the Wannier-Mott model (on r²SCAN's masses and permittivity) gives Al2 In1 N3 (Cmc21, #36) (remark: by the Wannier-Mott model) a calculated binding energy of the exciton that the optical gap counts of 0.10 eV.
the Wannier-Mott model (on r²SCAN's masses and permittivity) predicts that CuAu-I ordered InGaAs2 (P-4m2, #115) (remark: by the Wannier-Mott model) has a calculated binding energy of the exciton that the optical gap counts of 0.00 eV.
the Wannier-Mott model (on r²SCAN's masses and permittivity) gives Na1 S3 Tl1 (Cm, #8) (remark: by the Wannier-Mott model) a calculated binding energy of the exciton that the optical gap counts of 0.12 eV.
the Wannier-Mott model (on r²SCAN's masses and permittivity) gives S4 Y2 Zn1 (Pnma, #62) (remark: by the Wannier-Mott model) a calculated binding energy of the exciton that the optical gap counts of 0.14 eV.
the Wannier-Mott model (on r²SCAN's masses and permittivity) gives Cd2SnGeN4 (Pmn21) (remark: by the Wannier-Mott model) a calculated binding energy of the exciton that the optical gap counts of 0.01 eV.
the Wannier-Mott model (on r²SCAN's masses and permittivity) gives Mg1 Se5 Zn4 (P3m1, #156) (remark: by the Wannier-Mott model) a calculated binding energy of the exciton that the optical gap counts of 0.04 eV.
the Wannier-Mott model (on r²SCAN's masses and permittivity) gives chalcopyrite silver selenogallate (I-42d, #122) (remark: by the Wannier-Mott model) a calculated binding energy of the exciton that the optical gap counts of 0.02 eV.
the Wannier-Mott model (on r²SCAN's masses and permittivity) predicts that Cd3 Mg2 Se5 (I-4m2, #119) (remark: by the Wannier-Mott model) has a calculated binding energy of the exciton that the optical gap counts of 0.05 eV.
the Wannier-Mott model (on r²SCAN's masses and permittivity) gives S1 Se1 Zr1 (P3m1, #156) (remark: by the Wannier-Mott model) a calculated binding energy of the exciton that the optical gap counts of 0.05 eV.
the Wannier-Mott model (on r²SCAN's masses and permittivity) predicts that B4 magnesium selenide (remark: by the Wannier-Mott model) has a calculated binding energy of the exciton that the optical gap counts of 0.12 eV.
the Wannier-Mott model (on r²SCAN's masses and permittivity) predicts that Cd2ZnS3 (Cmc21) (remark: by the Wannier-Mott model) has a calculated binding energy of the exciton that the optical gap counts of 0.06 eV.
the Wannier-Mott model (on r²SCAN's masses and permittivity) predicts that Cd2SnSiN4 (Pmn21) (remark: by the Wannier-Mott model) has a calculated binding energy of the exciton that the optical gap counts of 0.04 eV.
the Wannier-Mott model (on r²SCAN's masses and permittivity) gives Ba1 S2 Sn1 (P21/c, #14) (remark: by the Wannier-Mott model) a calculated binding energy of the exciton that the optical gap counts of 0.15 eV.
the Wannier-Mott model (on r²SCAN's masses and permittivity) gives BaMg2Sb2 (P-3m1) (remark: by the Wannier-Mott model) a calculated binding energy of the exciton that the optical gap counts of 0.06 eV.
the Wannier-Mott model (on r²SCAN's masses and permittivity) gives Bi1 Cl1 O2 Pb1 (Cmcm, #63) (remark: by the Wannier-Mott model) a calculated binding energy of the exciton that the optical gap counts of 0.15 eV.
the Wannier-Mott model (on r²SCAN's masses and permittivity) gives Ag2CdGeTe4 (I-4) (remark: by the Wannier-Mott model) a calculated binding energy of the exciton that the optical gap counts of 0.00 eV.
the Wannier-Mott model (on r²SCAN's masses and permittivity) predicts that orthorhombic zinc germanium dinitride (Pna21, #33) (remark: by the Wannier-Mott model) has a calculated binding energy of the exciton that the optical gap counts of 0.06 eV.
the Wannier-Mott model (on r²SCAN's masses and permittivity) predicts that Ge3N4 (P31c) (remark: by the Wannier-Mott model) has a calculated binding energy of the exciton that the optical gap counts of 0.13 eV.